According to r2SCAN meta-GGA, the (110) surface of TaVC2 [P4/mmm] (10.8 Å film) has a work function of 3.81 eV.